Computed values

a free-standing (0001) film of 7 cation layers cut from wurtzite (P63mc) ZnO, 2×2 cell, with 2 × (OH⁻ added on the positive face and H⁺ added on the negative face), doped with 1 Ca for Zn per 36 Å² cell, dopants in the outermost cation layer at the polarization's negative face by r2SCAN on r2SCAN+rVV10 geometries (remark: the same calculation in r2SCAN+rVV10 missed its lab check) -> Ca segregation energy relative to the film centre, negative when favourable -0.168 eV per Ca